formula & symmetry & functional & ΔE_f [eV/atom] \\
\hline
Ag5SbS4 & Cmc21 & DFT (r2SCAN) & -0.18 \\